Computed values

r2SCAN meta-GGA gives YSi₂ in P4₂/mmc a calculated density of 4.19 g/cm³, an E_hull (compound itself excluded from the hull) of 91 meV/atom, a cohesive energy E_c of 5.04 eV atom⁻¹ and a DOS(E_F) of 0.52 per eV per atom. In experiments on YSi2 (phase not stated), the density is 4.35 g/cm³ (pycnometry). r2SCAN+rVV10 gives K2TeO3 in P-3 a calculated density of 3.61 g/cm³, an E_hull (compound itself excluded from the hull) of 7 meV/atom and a cohesive energy E_c of 3.82 eV atom⁻¹.